## BaBF$_5$ in Pmn2$_1$, (100) surface, film thickness 12.4 Å
PBEsol results
computed minimum direct energy gap: 6.846 eV

## TaNb$_2$Mo$_3$ in Cmm2, substitutional Zr on the Ta site (Zr$_\text{Ta}$), 1-in-4 replacement
SCAN+rVV10 results
remark: doubtful: it includes the strain energy of another functional's geometry
substitution energy E$_{sub}$: 0.70 eV

## MnCo$_3$B$_2$ in Fmm2, (110) surface, film thickness 3.6 Å
HSE03 results
computed band gap E$_g$: 0.00 eV

## Au$_4$AgCu$_2$ in Pbam, substitutional Li on the Au site (Li$_\text{Au}$) (12-fold site), 1-in-16 replacement
r2SCAN+D3(BJ)-ATM results
average DOS within approximately ±0.4 eV of the Fermi level: 0.277 states/eV per atom

## CoCu5Al in R3m, (11-20) surface, 3.8 Å film
r2SCAN results
E$_{vac}$ − E$_F$: 4.51 eV

## CdHg3STe3 in Amm2, As substituting for S, 1 in 4
r2SCAN results
substitution energy E$_{sub}$: 1.11 eV

## WTe2 in Pnma
rVV10 results
ΔH$_f$: -0.01 eV per atom
measured: WTe2 (Pmn21): formation enthalpy = -38 kJ/mol (single crystal, 298.15 K, fluorine combustion calorimetry)

## Co$_5$Se$_8$ in I$\bar{4}$m2, neutral H in an interstitial position (H$_\text{i}$), Se-rich environment, 26 atoms per supercell
mBEEF results
remark: doubtful: it includes the strain energy of another functional's geometry
defect formation energy: 0.16 eV

## LaPtPdAl$_2$ in P4/nmm
r2SCAN results
average DOS within approximately ±0.4 eV of the Fermi level: 0.652 states/eV per atom

## Al4InGa3N8 in Cm
SevenNet-l3i5+D3(BJ) (machine-learned potential) results
mean atomic volume: 11.4 Å³/atom

## Rb$_2$PdSe$_2$ in Immm, neutral Pd self-interstitial (Pd$_\text{i}$), 35-atom host supercell, chemical potentials taken from the elemental phases
rev-vdW-DF2 results
remark: doubtful: it includes the strain energy of another functional's geometry
defect formation energy: 1.47 eV

## Zr$_5$Ru$_6$Al in Immm, neutral Ru-on-Zr antisite (Ru$_\text{Zr}$) (site 3 of 3), 24 atoms per supercell
r2SCAN results
mean outward displacement of first-shell atoms from the defect site: 0.022 angstrom
displacement d$_{max}$ of the most displaced host atom: 0.116 angstrom